Calculated properties

Crystal, Space group, Functional, Volume per atom [Å³/atom]
BaZrWN₄, P2₁, r2SCAN meta-GGA, 16.6